DFT results

At the PBE level, MnFeCoNi [Pmmn] (1 + 1 superlattice) shows an average nearest-neighbor distance around Ni (CN = 8) of 2.469 Å.